Compound  System  Functional  Remark  E_vac − E_CBM [eV]
Mo2S3Se  nanosheet  DFT (PBEsol)  doubtful  4.2
HfSnSiGeTe8  nanosheet  DFT (PBE)  doubtful  4.6
CoCl2  nanosheet  r2SCAN meta-GGA  -  5.3
TiSn3S8  nanosheet, constrained to the ZrSn3S8 lattice  DFT (PBE)  -  6.0
HfSn2SSe5  nanosheet  HSE06@PBE  doubtful  5.4
GeSe2  nanosheet, in-plane ε_xx = ε_yy = +3.2%  PBE+D3(BJ)  -  5.8
In3GaSe3S  nanosheet, in-plane ε_xx = ε_yy = +2.4%  DFT-LDA  -  4.8
ZrS2  sheet, -0.75% biaxial strain in its plane  DFT (PBEsol)  -  5.4
ZrSSe  nanosheet, constrained to the SnSSe lattice  MS2  doubtful  5.2
Hf2TiSe6  nanosheet, ε = +2% along the shortest lattice translation, zero transverse strain  r2SCAN meta-GGA  -  5.3
MgSc2Se4  sheet  DFT (PBE)  -  4.2
Pb2Si4As3P3  sheet, on the lattice of Si4Ge2As3P3  DFT-LDA  doubtful  4.2